Calculations on randomly placed interstitial O atoms in titanium disilicide (TiSi$_{2}$) (space group Cmcm) (3.0 defects per 100 lattice sites, static lattice, directionally averaged) with LDA + Kubo-Greenwood on PBEsol geometries (remark: not checked against measurements) yield a residual resistivity ρ$_{0}$ of 89.3 μΩ cm and a residual resistivity per unit defect concentration of 29 μΩ cm per % of sites.